Simulation summary

We ran r2SCAN molecular dynamics on the aluminum recoil atom in AlAs in #216 (4 As nearest neighbours, 144-atom supercell at 0 K, initial velocity ~3° from [-1-1-1] and 68° from the vector to one of those neighbours, aimed to miss the As atom 4.2 Å ahead by 2.1 Å) and found that its peak kinetic energy of the most energetic secondary recoil for a primary recoil of 6.91 eV is 0.5 eV, its peak kinetic energy of the most energetic secondary recoil for a primary recoil of 8.29 eV is 2.4 eV, its peak kinetic energy of the most energetic secondary recoil for a primary recoil of 9.09 eV is 0.5 eV and its peak kinetic energy of the most energetic secondary recoil for a primary recoil of 9.95 eV is 0.5 eV.

When the antimony recoil atom in AlSb in #216 (T = 0 K, N = 144 atoms, CN = 4 (Al), PKA direction [-0.08 -1 -0.75], 33° off the PKA→Al bond vector, impact parameter b = 0.7 Å to Sb 4.3 Å ahead) is calculated with r2SCAN molecular dynamics, the peak kinetic energy of the most energetic secondary recoil for a primary recoil of 6.91 eV is 1.4 eV, the peak kinetic energy of the most energetic secondary recoil for a primary recoil of 8.29 eV is 1.7 eV, the peak kinetic energy of the most energetic secondary recoil for a primary recoil of 9.95 eV is 2.0 eV, the peak kinetic energy of the most energetic secondary recoil for a primary recoil of 11.9 eV is 2.4 eV, the peak kinetic energy of the most energetic secondary recoil for a primary recoil of 14.3 eV is 2.8 eV and the peak kinetic energy of the most energetic secondary recoil for a primary recoil of 17.2 eV is 3.8 eV.

We ran r2SCAN molecular dynamics on the molybdenum recoil atom in MoS2 (2H polytype, coordination 6 to S, 150-atom box at 0 K, r2SCAN+rVV10-relaxed lattice, recoil direction about 3° from [10-10], 65° away from a neighbour bond, impact parameter 1.4 Å relative to the Mo atom 2.8 Å ahead) and found that its peak kinetic energy of the most energetic secondary recoil for a primary recoil of 6.91 eV is 0.3 eV, its peak kinetic energy of the most energetic secondary recoil for a primary recoil of 11.9 eV is 1.9 eV, its peak kinetic energy of the most energetic secondary recoil for a primary recoil of 14.3 eV is 2.0 eV, its peak kinetic energy of the most energetic secondary recoil for a primary recoil of 17.2 eV is 2.8 eV, its peak kinetic energy of the most energetic secondary recoil for a primary recoil of 20.6 eV is 3.7 eV and its peak kinetic energy of the most energetic secondary recoil for a primary recoil of 24.8 eV is 4.8 eV.